Computed values

derived from AMSET without the carriers' screening of phonons (r2SCAN's bands fitted to HSE06's, with spin-orbit coupling), and from the phonons' Boltzmann equation (r2SCAN+rVV10) run on BaY2Te4 (Pnma) finished: maximum n-type thermoelectric figure of merit at 900 K (κL scaled from 300 K) = 0.448